Compound, Symmetry, System, Functional, Result, lab value
LaAlO3, Imma, +2.25% shear strain between [100] and [010], PBEsol, energy relative to the unstrained cell 1.741 meV/atom; shear stress 2.731 GPa, -
W, Fm-3m, -, WC, density of states at the Fermi level 1.371 states/eV per atom, -
Ru4N3, I4/mmm, -, LDA, density of states within about 0.2 eV of the Fermi level 1.074 states/eV per atom, -
WSe2, -, two-dimensional structure, PW91, theoretical band gap 1.5 eV, -
zinc-blende GaN, F-43m, -, GW (G0W0 from PBE), theoretical smallest direct gap 2.896 eV, band gap 3.27 eV (sphalerite)
Ga4AlP5, Imm2, -0.5% biaxial strain in the (010) plane, PBE, lattice constant a 3.875 Å; lattice constant b 19.52 Å; lattice constant c 5.476 Å; density 3.696 g/cm³; mean distance to the nearest neighbour 2.375 Å; shortest distance from Al to its first shell of neighbours 2.371 Å, -
ZrGe3O8, C222, -, rigid-ion Morse (force field), volume 11 Å³/atom, -
ZrTiO4, Pmmm, +1% uniaxial strain along [001], r2SCAN, lattice constant a 3.115 Å; lattice constant b 6.695 Å; lattice constant c 6.796 Å; density 4.759 g/cm³; mean distance to the nearest neighbour 2.012 Å; shortest distance from Zr to its first shell of neighbours 2.052 Å, "unstrained ZrTiO4 (orthorhombic, Pbcn): density 5.15 g/cm³ (theoretical density from unit cell)"